Simulation summary

RPBE gives the (110) facet of FeNi₂ [Immm, orthorhombic] an adsorption energy of atomic oxygen at the GGA-RPBE level of 0.037 eV.